Simulation summary

We ran DFT-PBEsol on monoclinic ordered Hf₀.₅Zr₀.₅O₂ (P2₁) and found that its mean distance from the Zr site to its 7 nearest neighbours is 2.154 Å.